r²SCAN+rVV10 predicts that a single Zr adatom at a close-packed step of Rh(100) (remark: this method missed its lab check on metal adatoms; the program warned about an electronic state; the slab's magnetism may be an artefact) has an adsorption energy at the step's foot, from the free atom (negative if bound) of -8.620 eV. RPBE predicts that a single Sb adatom at a densely packed step edge of Nb(110) (remark: not checked against measurements; the slab's magnetism may be an artefact) has an adsorption energy at the step's foot, from the free atom (negative if bound) of -4.616 eV.